First-principles data

Compound & System & Functional & Remark & Result \\
\hline
a single Ru adatom on Ru(0001) with Mo in a quarter of its top layer & - & r2SCAN+rVV10 & the added element's arrangement is assumed & distance to the nearest Mo atom (at its lowest site) 2.33 Å; height above the clean surface's outermost atom (at its lowest site) 1.76 Å; Bader charge (at its lowest site) -0.22 e; magnitude of its Hirshfeld spin moment (at its lowest site) 0.00 μB \\
the gas-phase ion-pair formation e⁻ + Me2NNH2 → CH3NNH2⁺ + CH3⁻ + e⁻ & parent molecule: 1,1-dimethylhydrazine & CCSD(T)//ωB97X-D3(BJ) & not checked against measurements & thermochemical threshold energy at 0 K 9.64 eV \\
the gas-phase dissociative electron attachment e⁻ + TiF4(SMe2) → TiF3(SMe2)⁻ (as loosely held pieces) + F & - & ωB97M-V//ωB97X-D3(BJ) & not checked against measurements; spin-contaminated & thermochemical threshold energy at 0 K 4.73 eV \\
the reaction Si3H8* → SiH3SiHSiH3* + H* on Ni-terminated δ-Ni2Si(100) (axes b < a < c) & - & r2SCAN+rVV10//rev-vdW-DF2 & the same calculation in rev-vdW-DF2 missed its lab check; an adsorbate has partly split; the barrier may be too low, as DFT didn't follow the whole path; it probably has a faster way to split & activation barrier from the adsorbed reactant 0.52 eV \\